{"formula": "Ge3Si", "sg": "Pmc21", "case": "neutral Si vacancy, 32-atom cell", "xc": "GFN1-xTB (tight binding)", "calculated gap between filled and empty levels [eV]": 0.000}
{"formula": "triclinic SnAg2SrS3Se", "sg": "P1", "xc": "GGA-PBEsol", "calculated gap between filled and empty levels [eV]": 0.065}
{"formula": "rhombohedral Ga6Ge5", "sg": "R-3c", "case": "neutral Ge-on-Ga antisite, 44-atom simulation cell", "xc": "GGA-PBEsol", "calculated gap between filled and empty levels [eV]": 0.000}
{"formula": "In2BiSbTe6", "case": "neutral Te vacancy defect (site 5 of 6) in a sheet, 20-atom simulation cell", "xc": "GGA-PBEsol", "calculated gap between filled and empty levels [eV]": 0.120}
{"formula": "rhombohedral Sb4Te3", "sg": "R-3m", "xc": "HSE06", "calculated gap between filled and empty levels [eV]": 0.082}
{"formula": "triclinic AlGa6InSb8", "sg": "P1", "case": "neutral Ga vacancy defect (site 1 of 6), 32-atom simulation cell", "xc": "GGA-PBEsol", "calculated gap between filled and empty levels [eV]": 0.000}
{"formula": "tetragonal SnSi2As4", "sg": "P-42m", "case": "substitutional In impurity at the Sn site, substitution level 1/4", "xc": "TM", "calculated gap between filled and empty levels [eV]": 0.000}
{"formula": "monoclinic BiMg2Na3O6", "sg": "C2/m", "xc": "DD-r²SCANH", "calculated gap between filled and empty levels [eV]": 4.970}
{"formula": "tetragonal GaHg2AgTe4", "sg": "I-42m", "case": "substitutional Tl impurity at the Hg site, substitution level 1/8", "xc": "HSE06", "remark": "doubtful: a missing or small moment may come from starting with too little spin, or none", "calculated gap between filled and empty levels [eV]": 0.000}
{"formula": "low-pressure Mg3BN3", "case": "substitutional Ru impurity at the Mg site (4-fold site), substitution level 1/18", "xc": "HSE06", "calculated gap between filled and empty levels [eV]": 1.795, "net spin moment of the cell [μB]": 4, "largest spin moment on one atom [μB]": 2.866}
{"formula": "La3CuSiS7", "sg": "P63", "case": "Bi substituting for S (site 2 of 3), 1 in 14", "xc": "r²SCAN0", "calculated gap between filled and empty levels [eV]": 1.218, "net spin moment of the cell [μB]": 1, "largest spin moment on one atom [μB]": 0.252}
{"formula": "rhombohedral Sn2Pb2S3Se", "sg": "R-3m", "case": "substitutional Ga impurity at the Pb site, substitution level 1/8", "xc": "HSE06", "calculated gap between filled and empty levels [eV]": 0.000}
{"formula": "ZrTe", "case": "neutral Zr vacancy defect in a sheet, 36-atom simulation cell", "xc": "GGA-PBEsol", "calculated gap between filled and empty levels [eV]": 0.000}
{"formula": "rhombohedral Al2In5P5Sb2", "sg": "R3m", "case": "substitutional As impurity at the P site (site 3 of 5), 20% As substitution", "xc": "optB88-vdW", "calculated gap between filled and empty levels [eV]": 0.000}
{"formula": "chalcopyrite AgAlS2", "sg": "I-42d", "case": "Ge substituting for S, 1 in 16", "xc": "DD-RSH-CAM", "calculated gap between filled and empty levels [eV]": 1.576}
{"formula": "BaCuSb", "sg": "P63/mmc", "case": "Si substituting for Sb, 1 in 8", "xc": "r²SCAN", "calculated gap between filled and empty levels [eV]": 0.000}
{"formula": "monoclinic VLaO4", "case": "substitutional Ti impurity at the La site, substitution level 1/4", "xc": "HSE06", "calculated gap between filled and empty levels [eV]": 2.364, "net spin moment of the cell [μB]": 1, "largest spin moment on one atom [μB]": 0.750}
{"formula": "cubic Y2O3", "case": "substitutional Au impurity at the Y site (site 1 of 2), substitution level 1/16", "xc": "HSE06", "calculated gap between filled and empty levels [eV]": 2.261, "net spin moment of the cell [μB]": 2, "largest spin moment on one atom [μB]": 0.883}
{"formula": "trigonal VMoTe4", "sg": "P-3m1", "case": "substitutional In impurity at the vanadium site, substitution level 1/6", "xc": "r²SCAN+rVV10", "remark": "doubtful: the moment doesn't fit the electron count, so bands are partly filled on this k-mesh", "calculated gap between filled and empty levels [eV]": 0.000}
{"formula": "monoclinic Ga4CaO7", "sg": "C2/c", "case": "substitutional Mo impurity at the Ca site, substitution level 1/4", "xc": "DD-r²SCANH", "calculated gap between filled and empty levels [eV]": 2.679, "net spin moment of the cell [μB]": 4, "largest spin moment on one atom [μB]": 2.645}
{"formula": "monoclinic Sn3VS6Se2", "sg": "Cm", "case": "neutral Se-on-Sn antisite (next to 4 S and 2 Se), 24-atom simulation cell", "xc": "LDA", "calculated gap between filled and empty levels [eV]": 0.000}
{"formula": "tetragonal Ga2SbBi", "sg": "P-4m2", "case": "substitutional Ge impurity at the Bi site, substitution level 1/8", "xc": "GGA-PBEsol", "calculated gap between filled and empty levels [eV]": 0.000}
{"formula": "Ca4ZnSn2", "sg": "R-3m", "case": "As substituting for Sn, 1 in 8", "xc": "r²SCAN", "calculated gap between filled and empty levels [eV]": 0.000}
{"formula": "NiC2N2S2", "sg": "C2/m", "case": "Ga substituting for Ni, 1 in 4", "xc": "LDA", "calculated gap between filled and empty levels [eV]": 0.000}